{"formula": "the gas-phase reaction BH2(SiH3) → BH2 + SiH3", "xc": "r²SCAN-D4//PBE0-D3(BJ)", "remark": "not checked against measurements", "BDE_298 [kJ/mol]": 335.5}